DFT results

Q: What does DFT (PBE) give for HfZr4C2P3 (space group R-3m, rhombohedral)?
A: The formation energy from the elements is -1.1 eV per atom.

Q: What does r2SCAN meta-GGA give for L12 AgPt3?
A: The electronic DOS in a window of about ±0.2 eV centered on the Fermi energy is 0.903 states/eV per atom.

Q: What does DFT (PBEsol) give for ordered SrZr0.5Ti0.5O3 (space group Amm2, orthorhombic) (initial space group Amm2) (remark: doubtful)?
A: The directionally averaged hole effective mass (harmonic mean) is 1.329 m₀.

Task: estimate the PBE+U result for AgMnVO5 (space group Pmn21, orthorhombic).
Answer: magnetic moment 0.4 Bohr magnetons per atom

Q: What does DFT-LDA give for PbTiCSe (space group P3m1)?
A: The electronic DOS in a window of about ±0.2 eV centered on the Fermi energy is 0.411 states/eV per atom and the mean Fermi speed is 6.045 10⁵ m/s.

In experiments on AlN (P63mc), the shear modulus is 127 GPa (ceramic, hot pressed, 1% porosity) and the Young's modulus is 340 GPa (ceramic, 98% AlN).
Q: What does DFT (PBEsol) give for aluminum nitride (AlN) (space group P63/mmc, hexagonal)?
A: The G_VRH is 189.6 GPa, the polycrystalline Young's modulus (Hill) is 454.7 GPa and the energy relative to wurtzite is 268.9 meV/atom.

Q: What does MACE-MPA-0 (machine-learned potential) give for LaPbAlTiO6 (space group P42/mmc, tetragonal)?
A: The polycrystalline shear wave velocity is 3.736 km s⁻¹ and the elastic-constant Debye temperature TD is 542.8 K.

In experiments on Hf0.5Ti0.5O2 (orthorhombic, Pbcn), the optical gap is 3.42 eV (nanostructure, nanocrystalline sputtered film, allowed indirect transition, optical transmission).
Task: estimate the HSE06 hybrid DFT result for ordered Hf0.5Ti0.5O2 (space group R-3m, rhombohedral).
Answer: theoretical band gap 3.0 eV